reaction Rh(EtCp)(CO)2* → Rh(EtCp)(CO)* + CO* on Rh(111) by harmonic transition-state theory on rev-vdW-DF2 (remark: this method missed its lab check on barriers; it probably has a faster way to split) => log10(k<sub>f</sub>/s⁻¹) at 200 °C 12.6, log10(k<sub>f</sub>/s⁻¹) at 300 °C 12.6, log10(k<sub>f</sub>/s⁻¹) at 400 °C 12.7, log10 of the reverse rate coefficient in s⁻¹ per surface site at 300 °C, for unit coverages of the reacting species 7.4, log10 of the reaction probability per incident gas molecule at 300 °C 0.0
gaseous Ir(allyl)(chd), chd: 1,3-cyclohexadiene by PBE0-D3(BJ) => dipole moment 0.39 D, highest occupied molecular orbital (HOMO) energy -5.75 eV, theoretical HOMO-LUMO separation 4.40 eV, E<sub>ZPVE</sub> 512.3 kJ/mol, S° at T = 298 K 414 J/(mol K), strongest IR band position (harmonic) 3033 cm^-1
bare Mo(110), surface Mo atom (bonded to 10 Mo, and to N and C of the adsorbate; level with the adsorbate-free surface's top heavy atom; one of 2 alike) beside intact adsorbed 1,3-dimethylimidazol-2-ylidene, coverage 0.89 per nm² by PBEsol ΔSCF on r2SCAN+rVV10 geometries (remark: its lab check passed, but had no case like this) => E<sub>B</sub>(Mo 3d5/2) (E<sub>F</sub> = 0, calibrated to one experimental line) 227.95 eV, Mo 3d5/2 binding energy shift relative to the substrate peak 0.06 eV
NiAl(110) with 1.1 Cl per nm² on its terrace, etch step *NiCl + *Cl → NiCl2(g) (the Ni is an adatom, and takes Cl from the terrace), 0.92 nm² cell by r2SCAN+rVV10 (remark: not checked against measurements; the open-shell product is less sure; the saddle may be that of another motion) => effective barrier including desorption, defined as the largest rise from any state to a later state 2.62 eV
the gas-phase dissociation SiHClBrI → SiClBrI + H by CCSD(T)//ωB97X-D3(BJ) (remark: not checked against measurements) => ΔE<sub>diss</sub>(0 K) 3.74 eV
low-density a-InGaZnO<sub>4</sub> (ρ = 5.53 g/cm³), O atom (bonded to 1 In, 1 Ga and 1 Zn; 3.13 Å from the defect) at an O vacancy (charge +2; the missing O was bonded to 1 In and 3 Zn; nearest metals Zn at 2.1 Å, In at 2.2 Å, Zn at 2.7 Å, Zn at 2.8 Å and Ga at 3.3 Å) by DFT (r2SCAN) (remark: not checked against measurements; a learned potential made the glass; without the cell's charged background, about 0.2 eV higher per unit of positive charge; with the core hole its sign may differ) => initial-state O 1s core-level binding energy shift relative to the O average in the defect-free film 0.38 eV, initial-state ΔBE(O 1s) vs. the same atom without the defect 0.51 eV
free pair of neutral yttrium and cadmium atoms, different orbitals for different spins, lowest state found by scalar-relativistic r2SCAN => mean-square total spin ⟨S²⟩ at a distance of 0.3 Å 0.78, mean-square total spin ⟨S²⟩ at a distance of 0.35 Å 3.76, mean-square total spin ⟨S²⟩ at a distance of 0.4 Å 3.75, mean-square total spin ⟨S²⟩ at a distance of 0.45 Å 3.77, mean-square total spin ⟨S²⟩ at a distance of 0.5 Å 3.76, mean-square total spin ⟨S²⟩ at a distance of 0.6 Å 8.75
hydroxylated monoclinic HfO2(-111), with 2.3 terminal OH and 2.3 bridging OH per nm², band of the skeletal bend at C bonded to C and two O (mixed with the skeletal bend at Hf bonded to seven O; symmetric C-F stretch of CF bonded to C and two F; the higher in wavenumber of 2 such; one mode per cell) at the reacting site after the step OH* + CF3COOH → O2CCF3* + H2O, 1.3 nm² cell by DFT (PBEsol) (remark: such values missed their lab check in r2SCAN+rVV10; the product may have lower forms) => ω<sub>harm</sub> 833 cm^-1